- Y2CoAl8 (space group P4/mmm): r²SCAN bulk modulus B 93 GPa
- RbPbYCl6 (space group P-31c): r2SCAN+rVV10 CBM effective mass 3.20 m_0
- Ag2CdSiTe4 (space group I-42m): GW (G₀W₀@r2SCAN) computed VBM–CBM gap 1.2 eV
- CaLaPdZn (space group Amm2): r²SCAN CIELAB lightness L* 79, redness (a*) -2, CIE 1976 b* coordinate 7, metric chroma C*ab 7